CaCuOSe (Pmmm, no. 47) | PBE+D4 | mean Fermi velocity 5.631 10⁵ m/s
CoAg₂Cu (Pmm2, no. 25), biaxially strained by +3% in the (001) plane | MS2 (remark: doubtful) | mean Fermi velocity 6.186 10⁵ m/s
TaNbC2 (P4/mmm) | DFT-LDA (remark: doubtful) | mean Fermi velocity 8.436 10⁵ m/s
ordered CdS₀.₅Se₀.₅ (P4/mmm, no. 123), at 2 gigapascals | DFT-LDA | mean Fermi velocity 3.999 10⁵ m/s